DFT results

## gallium antimonide [F-43m, No. 216], struck Ga lattice atom, E_PKA = 13.1 eV, single run, coordination 4 Sb, 144-atom box, 0 K, recoil angle ≈3° to [100] and 53° to a PKA-to-neighbor bond vector, impact parameter b = 2.0 Å for Sb 4.7 Å ahead
r2SCAN molecular dynamics results
final number of gallium vacancies (V_Ga): 0.00
final number of antimony vacancies (V_Sb): 0.00
number of displaced atoms remaining (interstitial, off-site or antisite): 2
number of same-species replacements: 0.00
final PKA distance d_final from its starting site: 2.9 angstrom